Relaxed structures from a DFT study of Zn on W's site at the 1/2⟨111⟩ 71° mixed dislocation in W (Im-3m)

They can include metastable forms and reference structures, such as a clean host or a free molecule. Learned potentials proposed many of the starting structures, and made any amorphous part.

The defect in the dipole's cell (W608Zn), relaxed in PBEsol with the first 420 atoms held:
609
Lattice="37.532 0 -0.4553 1.2473 31.2353 0.4388 0 0 8.1959" pbc="T T T"
W 36.922 8.81 -0.157
W 33.022 10.916 -0.154
W 36.726 13.341 -0.213
W 33.29 2.059 -0.055
W 29.279 4.149 -0.1
W 21.42 4.219 -0.142
W 37.208 4.397 -0.07
W 25.363 6.362 -0.116
W 33.159 6.452 -0.11
W 17.566 6.561 -0.118
W 29.231 8.595 -0.12
W 21.526 8.669 -0.101
W 25.385 10.83 -0.106
W 17.797 11.057 -0.054
W 29.192 13.066 -0.135
W 21.614 13.177 -0.065
W 37.399 0.061 0.01
W 13.908 8.953 -0.039
W 6.756 9.249 0.12
W 10.371 11.446 0.058
W 6.653 13.708 0.131
W 2.994 11.273 0.212
W 3.523 6.744 0.343
W 3.838 2.419 0.469
W 7.911 0.322 0.568
W 7.907 4.784 0.565
W 15.943 0.062 0.672
W 11.978 2.424 0.666
W 35.546 11.012 0.735
W 35.432 15.554 0.689
W 24.043 4.155 0.781
W 31.907 4.207 0.823
W 16.131 4.413 0.751
W 27.957 6.356 0.797
W 20.171 6.474 0.792
W 35.771 6.537 0.798
W 12.288 6.76 0.789
W 24.091 8.611 0.802
W 31.803 8.641 0.783
W 16.423 8.842 0.838
W 27.934 10.818 0.79
W 20.313 10.959 0.836
W 24.13 13.098 0.822
W 31.718 13.124 0.751
W 35.968 2.169 0.872
W 12.826 11.303 0.92
W 16.62 13.393 0.892
W 16.709 17.959 0.935
W 9.076 9.259 1.008
W 9.16 13.718 0.997
W 12.926 15.843 0.955
W 9.161 18.182 1.005
W 5.337 20.39 1.029
W 12.977 20.359 0.983
W 1.452 22.523 1.033
W 9.16 22.655 1.008
W 13.052 24.835 1.013
W 5.264 24.85 1.003
W 1.271 26.945 0.972
W 9.16 27.111 1.008
W 5.193 29.272 0.968
W 13.122 29.267 1.047
W 5.451 11.428 1.072
W 1.678 13.475 1.123
W 5.385 15.907 1.051
W 1.591 18.018 1.079
W 1.912 8.925 1.174
W 2.36 4.516 1.311
W 6.277 6.861 1.318
W 2.561 0.18 1.399
W 6.558 2.53 1.437
W 37.383 29.07 1.386
W 10.575 0.283 1.526
W 37.806 20.226 1.523
W 37.581 24.701 1.46
W 14.682 2.297 1.61
W 10.719 4.663 1.593
W 34.229 13.221 1.635
W 37.92 15.684 1.569
W 26.66 4.128 1.707
W 18.784 4.309 1.671
W 34.549 4.293 1.742
W 22.768 6.404 1.702
W 30.556 6.389 1.712
W 14.949 6.658 1.708
W 26.66 8.584 1.707
W 18.968 8.748 1.732
W 34.368 8.715 1.682
W 30.483 10.849 1.685
W 22.843 10.88 1.731
W 26.659 13.057 1.709
W 11.452 9.096 1.848
W 15.3 11.17 1.795
W 19.111 13.28 1.779
W 15.421 15.735 1.838
W 7.911 11.514 1.931
W 11.654 13.638 1.864
W 7.902 15.95 1.929
W 11.69 18.141 1.892
W 15.507 20.279 1.878
W 7.886 20.421 1.924
W 4.017 22.598 1.932
W 11.729 22.629 1.912
W 7.863 24.883 1.917
W 3.912 27.032 1.891
W 11.777 27.084 1.933
W 7.839 29.327 1.903
W 4.376 9.074 2.019
W 4.16 13.613 1.998
W 4.102 18.114 1.963
W 15.78 29.173 1.978
W 0.517 11.131 2.072
W 0.861 6.637 2.158
W 35.952 31.177 2.249
W 5.245 0.282 2.342
W 1.129 2.289 2.257
W 5.096 4.655 2.27
W 9.261 2.533 2.429
W 13.256 0.18 2.469
W 17.369 2.176 2.541
W 9.531 6.867 2.54
W 36.726 13.341 2.519
W 32.94 15.429 2.542
W 36.627 17.897 2.471
W 29.279 4.149 2.632
W 21.42 4.219 2.59
W 13.451 4.529 2.555
W 25.363 6.362 2.616
W 33.159 6.452 2.622
W 17.566 6.561 2.614
W 29.231 8.595 2.612
W 21.526 8.669 2.631
W 36.922 8.81 2.575
W 25.385 10.83 2.626
W 33.022 10.916 2.578
W 29.192 13.066 2.597
W 37.399 0.061 2.742
W 33.29 2.059 2.677
W 37.208 4.397 2.662
W 13.908 8.953 2.693
W 17.797 11.057 2.678
W 21.614 13.177 2.667
W 14.137 13.515 2.74
W 17.91 15.619 2.723
W 10.371 11.446 2.79
W 10.42 15.925 2.807
W 14.206 18.062 2.78
W 6.628 18.173 2.849
W 10.435 20.409 2.82
W 6.588 22.644 2.835
W 14.294 22.57 2.815
W 2.66 24.786 2.824
W 10.456 24.877 2.831
W 6.541 27.09 2.815
W 2.529 29.18 2.769
W 10.478 29.326 2.844
W 6.756 9.249 2.852
W 2.994 11.273 2.944
W 6.653 13.708 2.863
W 2.88 15.809 2.904
W 2.798 20.323 2.869
W 14.401 27.02 2.856
W 3.523 6.744 3.075
W 3.838 2.419 3.201
W 7.911 0.322 3.3
W 7.907 4.784 3.297
W 15.943 0.062 3.404
W 11.978 2.424 3.398
W 35.432 15.554 3.421
W 24.043 4.155 3.513
W 16.131 4.413 3.483
W 27.957 6.356 3.529
W 20.171 6.474 3.524
W 35.771 6.537 3.53
W 12.288 6.76 3.521
W 24.091 8.611 3.534
W 31.803 8.641 3.515
W 27.934 10.818 3.522
W 35.546 11.012 3.467
W 31.718 13.124 3.483
W 35.968 2.169 3.604
W 31.907 4.207 3.555
W 16.423 8.842 3.57
W 20.313 10.959 3.568
W 24.13 13.098 3.554
W 16.62 13.393 3.624
W 9.076 9.259 3.741
W 12.826 11.303 3.652
W 9.16 13.718 3.729
W 12.926 15.843 3.687
W 16.709 17.959 3.667
W 9.161 18.182 3.737
W 12.977 20.359 3.715
W 9.16 22.655 3.74
W 13.052 24.835 3.745
W 5.264 24.85 3.735
W 1.271 26.945 3.704
W 9.16 27.111 3.74
W 5.193 29.272 3.7
W 5.451 11.428 3.804
W 5.385 15.907 3.783
W 1.591 18.018 3.811
W 5.337 20.39 3.761
W 1.452 22.523 3.765
W 13.122 29.267 3.779
W 1.912 8.925 3.906
W 1.678 13.475 3.855
W 2.36 4.516 4.043
W 6.277 6.861 4.05
W 2.561 0.18 4.131
W 37.383 29.07 4.118
W 6.558 2.53 4.169
W 37.581 24.701 4.192
W 10.576 0.283 4.258
W 14.682 2.297 4.342
W 10.719 4.663 4.325
W 37.92 15.684 4.301
W 37.806 20.226 4.255
W 26.66 4.128 4.439
W 18.784 4.309 4.403
W 22.768 6.404 4.434
W 30.556 6.389 4.444
W 14.949 6.658 4.44
W 26.66 8.584 4.439
W 34.368 8.715 4.414
W 30.483 10.849 4.417
W 26.659 13.057 4.441
W 34.229 13.221 4.367
W 34.549 4.293 4.474
W 18.968 8.748 4.464
W 22.843 10.88 4.463
W 15.3 11.17 4.526
W 19.111 13.28 4.511
W 11.452 9.096 4.58
W 11.655 13.638 4.596
W 15.421 15.735 4.57
W 11.69 18.141 4.624
W 15.507 20.279 4.61
W 11.729 22.629 4.644
W 7.863 24.883 4.649
W 3.912 27.032 4.623
W 7.839 29.327 4.635
W 7.911 11.514 4.663
W 4.16 13.613 4.73
W 7.902 15.95 4.661
W 4.102 18.114 4.695
W 7.886 20.421 4.656
W 4.017 22.598 4.664
W 11.777 27.084 4.665
W 15.78 29.173 4.71
W 4.376 9.074 4.751
W 0.517 11.131 4.804
W 0.861 6.637 4.89
W 1.129 2.289 4.989
W 5.096 4.655 5.002
W 35.952 31.177 4.981
W 5.245 0.282 5.074
W 13.256 0.18 5.201
W 9.261 2.533 5.161
W 36.627 17.897 5.203
W 17.369 2.176 5.273
W 21.42 4.219 5.322
W 13.451 4.529 5.287
W 25.363 6.362 5.348
W 17.566 6.561 5.346
W 9.53 6.866 5.272
W 29.231 8.595 5.344
W 36.922 8.81 5.307
W 33.022 10.916 5.31
W 29.192 13.066 5.329
W 36.726 13.341 5.251
W 32.94 15.429 5.274
W 33.29 2.059 5.409
W 29.279 4.149 5.364
W 37.207 4.397 5.394
W 33.159 6.452 5.354
W 21.526 8.669 5.363
W 13.908 8.953 5.425
W 25.385 10.83 5.358
W 17.797 11.057 5.41
W 21.614 13.177 5.399
W 37.399 0.061 5.474
W 10.371 11.446 5.522
W 14.137 13.515 5.472
W 17.91 15.619 5.455
W 10.42 15.925 5.539
W 14.206 18.062 5.511
W 14.294 22.57 5.547
W 6.541 27.09 5.547
W 2.529 29.18 5.501
W 6.756 9.249 5.584
W 6.653 13.708 5.595
W 2.88 15.809 5.636
W 6.628 18.173 5.581
W 2.798 20.323 5.601
W 10.435 20.409 5.552
W 6.588 22.644 5.567
W 2.66 24.786 5.556
W 10.456 24.877 5.563
W 14.401 27.02 5.588
W 10.478 29.326 5.576
W 2.994 11.273 5.676
W 3.523 6.744 5.807
W 3.838 2.419 5.933
W 7.911 0.322 6.032
W 7.907 4.784 6.029
W 15.943 0.062 6.136
W 11.978 2.424 6.13
W 24.043 4.155 6.245
W 16.131 4.413 6.215
W 31.803 8.641 6.246
W 35.546 11.012 6.199
W 31.718 13.124 6.215
W 35.432 15.554 6.153
W 35.968 2.169 6.336
W 31.907 4.207 6.287
W 27.957 6.356 6.261
W 20.171 6.474 6.256
W 35.771 6.537 6.262
W 12.288 6.76 6.253
W 24.091 8.611 6.266
W 16.423 8.842 6.302
W 27.934 10.818 6.254
W 20.313 10.959 6.3
W 24.13 13.098 6.286
W 12.826 11.303 6.384
W 16.62 13.393 6.356
W 12.926 15.843 6.419
W 16.709 17.959 6.399
W 12.977 20.359 6.447
W 1.271 26.945 6.436
W 5.193 29.272 6.432
W 9.076 9.26 6.472
W 5.451 11.428 6.536
W 9.16 13.718 6.46
W 5.385 15.907 6.515
W 1.591 18.018 6.543
W 9.161 18.182 6.469
W 5.337 20.39 6.493
W 1.452 22.523 6.497
W 9.16 22.655 6.472
W 13.052 24.835 6.477
W 5.264 24.85 6.467
W 9.16 27.111 6.472
W 13.122 29.267 6.511
W 1.912 8.925 6.638
W 1.678 13.475 6.587
W 2.36 4.516 6.775
W 6.277 6.861 6.782
W 2.561 0.18 6.863
W 6.558 2.53 6.901
W 37.581 24.701 6.924
W 37.383 29.07 6.85
W 10.575 0.283 6.99
W 37.92 15.684 7.033
W 37.806 20.226 6.987
W 14.682 2.297 7.074
W 18.784 4.309 7.135
W 10.719 4.663 7.057
W 34.368 8.715 7.146
W 30.483 10.849 7.149
W 34.229 13.221 7.099
W 26.66 4.128 7.171
W 34.549 4.293 7.206
W 22.768 6.404 7.166
W 30.556 6.389 7.176
W 14.949 6.658 7.172
W 26.66 8.584 7.171
W 18.968 8.748 7.196
W 22.843 10.88 7.195
W 26.659 13.057 7.173
W 19.111 13.28 7.243
W 11.452 9.096 7.312
W 15.3 11.17 7.259
W 11.654 13.638 7.328
W 15.421 15.735 7.302
W 15.507 20.279 7.342
W 7.911 11.514 7.395
W 7.902 15.95 7.393
W 4.102 18.114 7.427
W 11.69 18.141 7.356
W 7.886 20.421 7.388
W 4.017 22.598 7.396
W 11.729 22.629 7.376
W 7.863 24.883 7.381
W 3.912 27.032 7.355
W 11.777 27.084 7.397
W 15.78 29.173 7.442
W 7.839 29.327 7.367
W 4.376 9.074 7.483
W 0.517 11.131 7.536
W 4.16 13.613 7.462
W 0.861 6.637 7.622
W 1.129 2.289 7.721
W 5.096 4.655 7.734
W 35.952 31.177 7.713
W 5.245 0.282 7.806
W 13.256 0.18 7.933
W 9.261 2.532 7.893
W 36.627 17.897 7.935
W 17.369 2.176 8.005
W 13.451 4.529 8.019
W 9.531 6.866 8.004
W 32.94 15.429 8.006
W 14.137 13.515 8.204
W 17.91 15.619 8.187
W 14.206 18.062 8.244
W 2.529 29.18 8.234
W 10.42 15.925 8.271
W 6.628 18.173 8.313
W 2.798 20.323 8.333
W 10.435 20.409 8.284
W 6.588 22.644 8.299
W 14.294 22.57 8.279
W 2.66 24.786 8.288
W 10.456 24.877 8.295
W 14.401 27.02 8.32
W 6.541 27.09 8.279
W 10.478 29.326 8.308
W 2.88 15.809 8.368
W 25.342 1.91 -0.125
Zn 26.325 24.388 0.205
W 22.372 26.7 0.165
W 26.567 28.69 0.306
W 22.57 31.052 0.252
W 30.575 30.958 0.376
W 30.745 26.59 0.453
W 34.694 28.952 0.459
W 35.302 20.107 0.64
W 34.964 24.602 0.556
W 20.042 2.063 0.738
W 31.658 17.629 0.712
W 31.441 22.167 0.681
W 27.979 1.911 0.815
W 27.918 15.292 0.782
W 24.168 17.604 0.843
W 27.9 19.747 0.776
W 24.35 22.142 0.844
W 20.4 15.502 0.874
W 20.517 20.064 0.916
W 16.85 22.491 0.981
W 20.863 24.576 1.011
W 17.037 26.931 1.044
W 21.144 28.937 1.109
W 25.099 26.575 1.171
W 25.249 30.946 1.196
W 29.276 28.713 1.297
W 33.261 31.061 1.318
W 29.586 24.376 1.406
W 33.467 26.726 1.405
W 33.907 22.314 1.534
W 34.141 17.764 1.589
W 30.365 19.815 1.635
W 22.7 1.968 1.671
W 30.626 1.968 1.748
W 30.435 15.334 1.661
W 26.661 17.529 1.709
W 26.737 22.048 1.669
W 22.896 15.396 1.756
W 19.2 17.844 1.82
W 22.994 19.938 1.784
W 19.391 22.394 1.874
W 23.529 24.473 1.924
W 15.649 24.766 1.923
W 19.691 26.824 1.966
W 19.88 31.175 2.045
W 23.847 28.807 2.06
W 27.931 26.456 2.164
W 27.911 30.911 2.157
W 36.147 26.842 2.33
W 31.988 28.826 2.252
W 36.43 22.428 2.414
W 32.307 24.496 2.369
W 32.822 19.968 2.496
W 25.342 1.909 2.607
W 25.402 15.317 2.635
W 29.165 17.537 2.576
W 25.45 19.801 2.64
W 29.055 22.003 2.575
W 21.683 17.72 2.701
W 21.899 22.28 2.75
W 18.021 20.181 2.766
W 18.252 24.678 2.832
W 26.289 24.384 2.929
W 22.37 26.7 2.902
W 18.454 29.062 2.907
W 26.568 28.697 3.039
W 22.57 31.052 2.985
W 30.578 30.96 3.111
W 30.742 26.59 3.187
W 34.694 28.951 3.191
W 34.963 24.601 3.288
W 31.659 17.629 3.445
W 35.302 20.107 3.372
W 31.439 22.17 3.414
W 27.979 1.912 3.546
W 20.043 2.062 3.47
W 27.918 15.293 3.514
W 27.905 19.741 3.499
W 20.4 15.503 3.606
W 24.167 17.604 3.574
W 20.517 20.064 3.646
W 24.355 22.142 3.575
W 16.85 22.49 3.713
W 20.87 24.577 3.739
W 17.037 26.931 3.776
W 21.144 28.938 3.841
W 25.105 26.565 3.888
W 25.247 30.948 3.929
W 29.266 28.701 4.024
W 29.582 24.379 4.132
W 33.467 26.724 4.136
W 33.262 31.061 4.05
W 34.141 17.764 4.321
W 33.908 22.313 4.266
W 22.701 1.968 4.403
W 30.435 15.334 4.393
W 26.662 17.527 4.441
W 30.364 19.819 4.366
W 26.727 21.965 4.41
W 30.626 1.967 4.482
W 22.895 15.395 4.487
W 22.991 19.93 4.514
W 19.199 17.844 4.552
W 19.388 22.395 4.605
W 23.523 24.471 4.667
W 15.649 24.766 4.655
W 19.69 26.823 4.699
W 23.856 28.793 4.799
W 19.88 31.174 4.777
W 27.932 26.44 4.906
W 27.913 30.909 4.891
W 31.986 28.827 4.985
W 36.431 22.427 5.146
W 32.309 24.495 5.104
W 36.147 26.842 5.062
W 32.823 19.967 5.229
W 25.342 1.909 5.339
W 29.164 17.539 5.308
W 29.052 22.008 5.314
W 25.401 15.316 5.367
W 21.683 17.719 5.433
W 25.446 19.798 5.379
W 18.021 20.18 5.498
W 21.898 22.275 5.474
W 26.305 24.33 5.631
W 18.251 24.678 5.564
W 22.374 26.703 5.632
W 18.454 29.061 5.639
W 22.569 31.053 5.715
W 26.562 28.698 5.764
W 30.578 30.962 5.84
W 30.748 26.585 5.914
W 34.694 28.952 5.922
W 34.964 24.602 6.019
W 35.303 20.107 6.104
W 31.443 22.168 6.142
W 20.042 2.063 6.203
W 27.918 15.292 6.246
W 31.658 17.629 6.176
W 27.903 19.736 6.238
W 27.979 1.912 6.279
W 20.4 15.503 6.338
W 24.167 17.602 6.307
W 24.34 22.126 6.307
W 20.516 20.062 6.378
W 16.85 22.49 6.445
W 20.869 24.577 6.473
W 17.036 26.931 6.508
W 25.141 26.521 6.64
W 21.145 28.937 6.573
W 25.249 30.946 6.662
W 29.266 28.699 6.758
W 33.262 31.062 6.783
W 29.583 24.377 6.871
W 33.469 26.725 6.869
W 33.909 22.313 6.998
W 22.701 1.967 7.135
W 30.434 15.335 7.125
W 34.141 17.764 7.053
W 30.362 19.818 7.097
W 30.627 1.968 7.214
W 22.895 15.395 7.22
W 26.66 17.529 7.176
W 22.988 19.926 7.249
W 26.713 22.039 7.151
W 19.2 17.843 7.284
W 19.391 22.393 7.337
W 23.498 24.458 7.385
W 15.649 24.766 7.387
W 19.693 26.824 7.43
W 23.851 28.801 7.522
W 19.881 31.174 7.509
W 27.975 26.48 7.624
W 27.911 30.909 7.621
W 31.987 28.825 7.715
W 32.315 24.494 7.834
W 36.147 26.842 7.794
W 36.431 22.427 7.879
W 29.164 17.538 8.041
W 32.822 19.968 7.96
W 29.061 21.984 8.034
W 25.402 15.316 8.099
W 25.45 19.81 8.104
W 21.684 17.72 8.166
W 18.021 20.18 8.231
W 21.896 22.272 8.21
W 18.253 24.678 8.294
W 18.454 29.062 8.371
